Simulation summary

With r²SCAN, we obtain for single hydrogen atom at an oxygen vacancy site in amorphous In-Ga-Sn oxide, cation ratio In:Ga:Sn = 1:1:1 (remark: a learned potential made the glass; not checked against measurements) a std. dev. of ΔEr per H over sites, vacancy filled from H2 gas, charge 0 when empty and +1 when filled, Fermi level at the conduction band minimum of 0.44 eV and a std. dev. of ΔEr per H over sites, vacancy filled from H2 gas, charge +2 when empty and +1 when filled, Fermi level at the conduction band minimum of 0.33 eV.